formula	symmetry	case	theory	result	observed
ZrHfGe2O8	No. 82	neutral antisite Zr on the Ge sublattice (ZrGe) (site 2 of 2), 24 atoms per supercell	HSE06@PBE	calculated largest energy gap near the Fermi level 5.990 eV; calculated ε(lowest unoccupied) − ε(highest occupied) 5.990 eV	-
MgLiN (101) surface	No. 131	thickness t = 11.5 Å	DFT-PBEsol	conduction band minimum below the vacuum level 2.00 eV	-
zinc-blende GaN (110) surface	-	thickness t = 9.5 Å	PBEsol+D3	conduction band minimum below the vacuum level 4.19 eV	GaN (P63mc): electron affinity 4.1 eV
rock-salt NaCl	Fm-3m	(110) surface, 6.0 Å film	WC	calculated E_g 4.11 eV	bulk NaCl (Fm-3m): band gap 9.0 eV (approximate, optical absorption)